Within RPBE on r2SCAN+rVV10 geometries, V single atom + 21.8° 5/7 tilt GB (N-N bonds) in free-standing h-BN monolayer (remark: not checked against measurements; a trap on the path costs more to leave; from below, a trap on the path costs more to leave) is found to have an out-of-plane diffusion barrier across the sheet from the top side, from the landing site of 0.85 eV and a crossing barrier from the lower face to the upper face, with the landed adatom as initial state of 0.88 eV.
Within r2SCAN ΔSCF, an O atom (of a hydroxyl; neighbours Zn at 2.00 Å (which has 4 O), Zn at 2.03 Å (4 O), Zn at 2.11 Å (4 O); H at 0.986 Å; 0.99 Å from the defect) at interstitial H (charge -1; as a hydroxyl; nearest metals Zn at 2.4 Å, Zn at 2.5 Å, Zn at 2.5 Å, Ga at 2.5 Å and Zn at 2.9 Å) in amorphous multicomponent oxide with In, Ga and Zn cations in a mole ratio of 1:1:2 (remark: a learned potential made the glass; it may ionize in a larger cell; metals trap two of the electrons, and in HSE06 such forms are almost never as stable as charge +1; without the cell's charged background, about 0.2 eV higher per unit of positive charge) is found to have an O 1s chemical shift in binding energy, referenced to the average of all O sites in the defect-free film of 0.67 eV.
Mg on In's site next to a vacancy of In in bixbyite In2O3 (Ia-3) (on the In site with 6 O neighbours at a mean 2.18 Å and the In site with 6 O neighbours at a mean 2.19 Å, net spin 4 μB at charge +2 and 3 μB at charge +1) was studied in HSE06 hybrid DFT (remark: the same atoms are lower as another defect; from an extrapolated curve; such values missed their lab check), where its structural relaxation energy of the q = +2 state from the atomic positions of the q = +1 state equals 0.87 eV and its Huang–Rhys factor in charge state +2, starting from the geometry of charge state +1 equals 28.
Within optB86b-vdW, a bilayer of SnSSe (Se-Sn-S from the bottom) on SnSe2 in AbC BcA stacking (sites lettered from the bottom, anions in capitals, strained to a common lattice) (remark: not checked against measurements; sensitive to the choice of valence shells) is found to have a bilayer energy minus that of the AbC AbC stacking sequence of 27.63 meV per unit cell and a vdW gap d_vdW (atomic plane to atomic plane) of 3.136 Å.
the aqueous-phase hydrolysis of the Si-O linkage by water in the Si(OSiH3)(OH)2-OSiH3 cluster representing SiO2 (no further explicit waters, etchant at 1 mol/L, associative path) was studied in ωB97M-V/SMD//B3LYP-D4 (remark: this method missed its lab check), where its effective activation Gibbs energy at 25 °C (maximum rise above the lowest preceding minimum, reactants included) equals 143.2 kJ mol⁻¹ and its log10 of the per-bond transition state theory rate in s⁻¹ at 25 °C in pure H2O equals -12.3.
MgZnO2 (Pmc21) with 6.25% of the Zn sites occupied by Sb (1.3×10²¹ cm⁻³) (ordered alloy, neutral dopant supercell, cell not relaxed after doping (undoped r2SCAN lattice), m site, no spin-orbit) was studied in LAK on r2SCAN geometries (remark: the same calculation in HSE06 missed its lab check; another form is close in energy, and other methods may prefer it), where its Burstein–Moss shift of the undoped host at the same electron concentration in the rigid-band approximation equals 1.094 eV, its rigid-band electron optical effective mass of the undoped host at equal carrier density equals 0.505 m0 and its ħω_p (unscreened, undoped host in the RBA, equal electron density) equals 1.90 eV.
PF3 adsorbed on Al-terminated Ni2Al3(10-11) was studied in RPBE//rev-vdW-DF2 (remark: the same calculation in rev-vdW-DF2 missed its lab check; an adsorbate has partly split; some starts fell apart, so it may be short-lived), where its E_ads (negative if bound) equals -1.19 eV and its E_f [HF(g)/PH3(g)/H2(g) reference] equals -2.21 eV.
Within r2SCAN meta-GGA, polar orthorhombic (Pca21) Hf0.5Zr0.5O2 with Gd on 12.5% of the cation sites and compensating vacancies on 3.12% of the O sites (clamped to the polar phase's (001) plane at +2% biaxial strain, in its own lowest orientation, one quasi-random Hf14Zr14Gd4O62 cell) (remark: not checked against measurements) is found to have a pseudocubic lattice parameter, shortest axis of 5.046 Å, an intermediate pseudo-cubic cell parameter of 5.200 Å and a longest pseudocubic lattice constant of 5.391 Å.
Al-site Na (Na_Al) in YAG (yttrium aluminum garnet) (site 16a, first coordination shell 6 × O, average site–O distance 1.92 Å) was studied in HSE06 hybrid DFT, where its d_min(Na–O), q = 0 equals 2.08 Å, its Na displacement from the ideal lattice site, charge state 0 equals 0.29 Å, its d_min(Na–O), q = -2 equals 2.20 Å and its Na displacement from the ideal lattice site, charge state -2 equals 0.00 Å.
the dissociation step *RhCl(CO)2 → *RhCl(CO) + *CO on Al/Rh(211) with 5.6 Al atoms per nm² already on the surface (slab area 1.07 × 10⁻¹⁴ cm² per cell) was studied in RPBE//rev-vdW-DF2 (remark: a ligand is bound by another atom than usual; an adsorbed state may be short-lived; it may split as it lands), where its energy barrier for the surface reaction from the adsorbed initial state equals 0.04 eV.
The band of the twist of CH2 bonded to C and Ru (mixed with the rock of CH2 bonded to C and Ru; 2 modes per cell) at the reacting site after the step Ru(dmbd)(CO)3 → Ru(dmbd)(CO)2* + CO* (dmbd = 2,3-dimethylbutadiene) on bare W(110) (1.1 nm² cell) was studied in DFT (PBEsol) (remark: not checked against measurements; the product may have lower forms), where its infrared intensity I⊥ (per cell, field perpendicular to the surface plane) equals 3.0 km/mol.
The [11-2]-oriented open step edge on the (111) face of nickel disilicide (fluorite structure, unreconstructed, terraces ending in a complete Si-Ni-Si layer, single-layer step on the vicinal (597) surface with 13.3 Å terraces, third-lowest-energy edge termination in PBEsol at midway chemical potentials, least-coordinated atom Ni with 4 neighbours, 1 Si deficit per step period relative to bulk stoichiometry, averaged over the Ni atoms with 7 neighbours within 2.80 Å) was studied in DFT (PBEsol), where its outward relaxation perpendicular to the vicinal surface relative to the bulk-terminated position equals -0.04 Å, its mean bond strain with respect to the bulk crystal equals -0.9 % and its centre of the occupied d band (εd − EF) equals -3.30 eV.